First-principles data

crystal  case  functional  remark  reacting Si-Cl distance at the transition state [Å]  reacting Hf-O distance at the transition state [Å]  reacting Si-O distance at the transition state [Å]  reacting Hf-Cl distance at the transition state [Å]
amorphous SiO$_{2}$ with 4.1 OH/nm²  reaction O-[C2H6ClSi]* + HfCl4 → O-HfCl3* + [C2H6ClSi]Cl at a full inhibitor layer of dichlorodimethylsilane (bound by SiMe2Cl2 + H* → SiC2H6Cl* + HCl; 2.8 per nm²), less one molecule per cell,, 1.45 nm² cell  r²SCAN+rVV10  one patch of a glass that a learned potential made; the slab has a lower form  2.54  2.39  1.81  2.55
amorphous Ta$_{2}$O$_{5}$ with 4.7 OH/nm²  reaction O-[C4H12NSi]* + HfCl4 → O-HfCl3* + [C4H12NSi]Cl at a full inhibitor layer of bis(dimethylamino)dimethylsilane (bound by SiMe2(NMe2)2 + H* → SiC4H12N* + C2H7N; 3.1 per nm²), 1.27 nm² cell  r²SCAN+rVV10  one patch of a glass that a learned potential made; the slab has a lower form  2.18  2.09  1.94  2.63
amorphous HfO$_{2}$ with 6.7 OH/nm²  reaction O-[C3H9Si]* + HfCp2Cl2 → O-Hf(C5H5)2Cl* + [C3H9Si]Cl (HfCp2Cl2 = dichlorobis(cyclopentadienyl)hafnium) at a full inhibitor layer of (dimethylamino)trimethylsilane (bound by SiMe3(NMe2) + H* → SiC3H9* + C2H7N; 2.5 per nm²), less one molecule per cell,, 1.19 nm² cell  r²SCAN+rVV10  one patch of a glass that a learned potential made  2.27  2.17  2.14  2.68
OH-covered Cu$_{2}$O(100) (5.6 bridging OH per nm²), a model for native Cu oxide  reaction O-[C4H12NSi]* + HfCl4 → O-HfCl3* + [C4H12NSi]Cl at a full inhibitor layer of bis(dimethylamino)dimethylsilane (bound by SiMe2(NMe2)2 + H* → SiC4H12N* + C2H7N; 1.4 per nm²), 1.43 nm² cell  r²SCAN+rVV10  -  2.35  2.06  2.56  2.78